Simulation summary

r2SCAN gives Ni5Ag4 (space group I4/mmm) a reflectance at 589 nm of 61.45 %, a refractive index at 589 nm of 2.020, an extinction coefficient at 589 nm of 3.441, a refractive index at 193 nm of 1.196 and an extinction coefficient at 193 nm of 1.492. Experimentally, unstrained CuInS2 (chalcopyrite, I-42d) has a refractive index of 2.6. r²SCAN0 predicts that CuAu-ordered CuInS2 (-1% [110] uniaxial strain) has a reflectance at 589 nm of 22.61 %, a refractive index at 589 nm of 2.813, an extinction coefficient at 589 nm of 0.018, a refractive index at 193 nm of 2.949 and an extinction coefficient at 193 nm of 1.308. PBEsol predicts that URh2Si2 (space group P4/nmm) has a reflectance at 589 nm of 56.81 %, a refractive index at 589 nm of 2.892, an extinction coefficient at 589 nm of 3.412, a refractive index at 193 nm of 2.059, an extinction coefficient at 193 nm of 1.882 and a lowest optical phonon at the zone centre (negative if imaginary) of 53.74 cm⁻¹. r2SCAN predicts that Mn3TeO6 (space group R-3, #148) (remark: doubtful: two programs disagree under PBEsol) has a reflectance at 589 nm of 13.20 %, a refractive index at 589 nm of 2.134 and an extinction coefficient at 589 nm of 0.109. MS2 gives BiTeSe3 (space group P2_1/m, #11) (at a pressure of 6 GPa) a reflectance at 589 nm of 56.82 %, a refractive index at 589 nm of 4.824, an extinction coefficient at 589 nm of 3.281, a refractive index at 193 nm of 1.000 and an extinction coefficient at 193 nm of 1.773. PBEsol gives Ta2NbVC3 (space group Cm) a reflectance at 589 nm of 53.25 %, a refractive index at 589 nm of 3.828, an extinction coefficient at 589 nm of 3.073, a refractive index at 193 nm of 2.041 and an extinction coefficient at 193 nm of 2.339. OFR2 gives PbZnSbF (space group P4/nmm, #129) a reflectance at 589 nm of 46.46 %, a refractive index at 589 nm of 4.780, an extinction coefficient at 589 nm of 1.518, a refractive index at 193 nm of 0.874 and an extinction coefficient at 193 nm of 1.884. r²SCAN+D3(BJ) predicts that TaNbS4 (space group P2/m) (remark: doubtful: the result may have an error that comes from the set-up or the analysis) has a reflectance at 589 nm of 32.12 %, a refractive index at 589 nm of 1.579 and an extinction coefficient at 589 nm of 1.629. r2SCAN gives Zr6InSi (space group P-6m2) a reflectance at 589 nm of 55.54 %, a refractive index at 589 nm of 3.254, an extinction coefficient at 589 nm of 3.343, a refractive index at 193 nm of 1.512 and an extinction coefficient at 193 nm of 2.430. PBEsol predicts that HfTa4C3N (space group Cm, #8) (+1% [100] uniaxial strain, lateral dimensions fixed) has a reflectance at 589 nm of 58.58 %, a refractive index at 589 nm of 3.250, an extinction coefficient at 589 nm of 3.650, a refractive index at 193 nm of 2.234 and an extinction coefficient at 193 nm of 1.959. PBEsol predicts that the molybdenum niobium aluminum nitride Mo3NbAl2N2 (space group P3m1, #156) has a reflectance at 589 nm of 49.29 %, a refractive index at 589 nm of 3.625, an extinction coefficient at 589 nm of 2.684, a refractive index at 193 nm of 1.891 and an extinction coefficient at 193 nm of 2.570. r2SCAN predicts that the zirconium sulfide Zr2S3 (space group C2/m, #12) (-2.25% [100] uniaxial strain, lateral dimensions fixed) has a reflectance at 589 nm of 33.07 %, a refractive index at 589 nm of 1.441, an extinction coefficient at 589 nm of 1.629, a refractive index at 193 nm of 2.267 and an extinction coefficient at 193 nm of 1.722. SCAN+rVV10 gives the chromium iridium telluride CrIrTe (space group Cmcm, #63) a reflectance at 589 nm of 52.91 %, a refractive index at 589 nm of 5.177, an extinction coefficient at 589 nm of 2.412, a refractive index at 193 nm of 1.551 and an extinction coefficient at 193 nm of 2.001. r2SCAN gives ordered CdS0.4Se0.2Te0.4 (space group I4mm, #107) a reflectance at 589 nm of 27.14 %, a refractive index at 589 nm of 3.148, an extinction coefficient at 589 nm of 0.274, a refractive index at 193 nm of 1.747 and an extinction coefficient at 193 nm of 1.728. r²SCAN+rVV10 gives the cadmium indium hafnium oxide CdIn2HfO6 (space group P-6m2, #187) a reflectance at 589 nm of 12.12 %, a refractive index at 589 nm of 2.054, an extinction coefficient at 589 nm of 0.147, a refractive index at 193 nm of 2.106 and an extinction coefficient at 193 nm of 0.749. rev-vdW-DF2 gives the tin magnesium selenide SnMgSe2 (space group Pmmn, #59) a reflectance at 589 nm of 49.93 %, a refractive index at 589 nm of 4.013, a refractive index at 193 nm of 1.577 and an extinction coefficient at 193 nm of 1.624. PBEsol gives Ba2ScMoO6 (space group C2/m) (on the lattice of Ca2ScMoO6) a reflectance at 589 nm of 9.607 %, a refractive index at 589 nm of 1.898, an extinction coefficient at 589 nm of 0.031, a refractive index at 193 nm of 2.631 and an extinction coefficient at 193 nm of 0.367. HSE06 gives the scandium indium nitride Sc4In3N7 (space group I4/mmm, #139) (at a pressure of 3 GPa) a reflectance at 589 nm of 24.61 %, a refractive index at 589 nm of 2.969, an extinction coefficient at 589 nm of 0.023, a refractive index at 193 nm of 2.572 and an extinction coefficient at 193 nm of 1.899. r2SCAN predicts that 1T-PdSe2 (+1% [1-100] uniaxial strain) has a reflectance at 589 nm of 65.07 %, a refractive index at 589 nm of 3.223, an extinction coefficient at 589 nm of 4.368, a refractive index at 193 nm of 1.451 and an extinction coefficient at 193 nm of 0.667. PBEsol gives AlB2Sb3 (space group P6_3mc, #186) a reflectance at 589 nm of 38.73 %, a refractive index at 589 nm of 4.226, an extinction coefficient at 589 nm of 0.527, a refractive index at 193 nm of 1.062 and an extinction coefficient at 193 nm of 2.687. PBEsol predicts that the Nb-Sn compound Nb7Sn (space group I4/mmm, #139) has a reflectance at 589 nm of 58.37 %, a refractive index at 589 nm of 2.792, an extinction coefficient at 589 nm of 3.528, a refractive index at 193 nm of 1.072 and an extinction coefficient at 193 nm of 2.571. r2SCAN predicts that the Zr-Ag-Zn compound ZrAgZn2 (space group Fm-3m, #225) has a reflectance at 589 nm of 46.91 %, a refractive index at 589 nm of 2.807, an extinction coefficient at 589 nm of 2.580, a refractive index at 193 nm of 1.750 and an extinction coefficient at 193 nm of 2.285. PBEsol predicts that In4N2AsSb (space group P-4m2, #115) (remark: doubtful) has a reflectance at 589 nm of 27.39 % and a refractive index at 589 nm of 2.875. LDA gives the tin molybdenum selenide SnMoSe4 (space group Cm, #8) a reflectance at 589 nm of 42.86 %, a refractive index at 589 nm of 2.808, an extinction coefficient at 589 nm of 2.271, a refractive index at 193 nm of 1.072 and an extinction coefficient at 193 nm of 2.098. PBEsol gives Sn2BiAsSe2S3 (space group Cm, #8) a reflectance at 589 nm of 55.79 %, a refractive index at 589 nm of 3.697, a refractive index at 193 nm of 1.160 and an extinction coefficient at 193 nm of 1.702. r2SCAN gives CaRhO (space group P42/mmc) (on the lattice of CaRhN) (remark: doubtful) a reflectance at 589 nm of 60.48 %, a refractive index at 589 nm of 2.135 and an extinction coefficient at 589 nm of 3.432. PBEsol gives the gold copper gallium sulfide AuCu2GaS4 (space group I-42m, #121) ((001) biaxial strain, ε = -1%) a reflectance at 589 nm of 4.446 %, a refractive index at 589 nm of 1.458, an extinction coefficient at 589 nm of 0.248, a refractive index at 193 nm of 2.162 and an extinction coefficient at 193 nm of 1.519. HSE06 gives Bi2SiN2O2 (space group P-3m1, #164) a reflectance at 589 nm of 25.11 %, a refractive index at 589 nm of 3.008, an extinction coefficient at 589 nm of 0.045, a refractive index at 193 nm of 2.075 and an extinction coefficient at 193 nm of 1.660. PBEsol predicts that InTe (space group Fm-3m) (+1% uniaxial strain along [110]) has a reflectance at 589 nm of 54.91 %, a refractive index at 589 nm of 4.751, an extinction coefficient at 589 nm of 3.012, a refractive index at 193 nm of 1.202 and an extinction coefficient at 193 nm of 2.220. TASK predicts that the Hf-V-Al compound Hf2VAl (space group P4/mmm, #123) (remark: doubtful: the cells may be in different spin or electronic states, so their differences needn't come from the stated change) has a reflectance at 589 nm of 49.88 %, a refractive index at 589 nm of 4.183, an extinction coefficient at 589 nm of 2.554, a refractive index at 193 nm of 1.311 and an extinction coefficient at 193 nm of 2.013. r²SCAN+D3(BJ) gives Cu2VSeS3 (space group Cm, #8) a reflectance at 589 nm of 31.04 %, a refractive index at 589 nm of 3.143, an extinction coefficient at 589 nm of 1.033, a refractive index at 193 nm of 1.691 and an extinction coefficient at 193 nm of 1.129. rev-vdW-DF2 gives HgSnSeTe (space group P6_3mc, #186) (at a pressure of 1.5 GPa) a reflectance at 589 nm of 40.77 %, a refractive index at 589 nm of 3.894, an extinction coefficient at 589 nm of 1.532, a refractive index at 193 nm of 1.159 and an extinction coefficient at 193 nm of 1.942.